Computed values

Formula	Symmetry	Functional	Result	experiment
cubic AlW3	Pm-3n	r2SCAN	crystallographic density Dx 15.63 g cm⁻³; signed distance to the hull of all other phases (positive above) -13 meV/atom; cohesive energy Ec 6.96 eV/atom; total DOS at the Fermi energy 0.39 per eV per atom	-
tetragonal OSb3Y4	P4/nmm	PBEsol	crystallographic density Dx 6.12 g cm⁻³; signed distance to the hull of all other phases (positive above) 12 meV/atom; total DOS at the Fermi energy 0.22 per eV per atom	-
TaC	P63/mmc	PBEsol	crystallographic density Dx 13.91 g cm⁻³; signed distance to the hull of all other phases (positive above) 372 meV/atom; total DOS at the Fermi energy 0.40 per eV per atom	TaC (cubic, Fm-3m): density = 14.5 g/cm³ (293 K)
monoclinic Cs2Mg2S3	C2/m	r2SCAN+rVV10	crystallographic density Dx 3.34 g cm⁻³; signed distance to the hull of all other phases (positive above) 23 meV/atom; cohesive energy Ec 3.64 eV/atom	-
KPt2Hg4	P4/mmm	r2SCAN	crystallographic density Dx 11.89 g cm⁻³; signed distance to the hull of all other phases (positive above) 198 meV/atom; cohesive energy Ec 2.06 eV/atom; total DOS at the Fermi energy 0.29 per eV per atom	-
tetragonal BiLa2Sb	P4/mmm	r2SCAN	crystallographic density Dx 6.99 g cm⁻³; signed distance to the hull of all other phases (positive above) 3 meV/atom; cohesive energy Ec 4.59 eV/atom; total DOS at the Fermi energy 0.06 per eV per atom	-
cubic B6Yb	Pm-3m	r2SCAN	crystallographic density Dx 5.69 g cm⁻³; cohesive energy Ec 6.09 eV/atom; total DOS at the Fermi energy 0.246 per eV per atom	density = 5.556 g/cm³ (300 K, X-ray)
triclinic Ag16Al15S8SbSe24	P1	r2SCANh	crystallographic density Dx 4.78 g cm⁻³	-
spurrite (CCa5O11Si2)	-	r2SCAN	crystallographic density Dx 3.05 g cm⁻³; signed distance to the hull of all other phases (positive above) -4 meV/atom; cohesive energy Ec 6.18 eV/atom	density = 3.03 g/cm³ (spurrite, calculated from X-ray cell)
rhombohedral Cu31O16	R-3m	r2SCAN	crystallographic density Dx 6.13 g cm⁻³; signed distance to the hull of all other phases (positive above) 40 meV/atom; cohesive energy Ec 4.02 eV/atom; total DOS at the Fermi energy 0.27 per eV per atom	-
Ba5As3	P63/mcm	r2SCAN+rVV10	crystallographic density Dx 5.13 g cm⁻³; signed distance to the hull of all other phases (positive above) -9 meV/atom; cohesive energy Ec 3.83 eV/atom	-
orthorhombic Mn2O4SeSr2	Pnma	r2SCAN	crystallographic density Dx 4.64 g cm⁻³; signed distance to the hull of all other phases (positive above) -19 meV/atom; cohesive energy Ec 5.11 eV/atom	-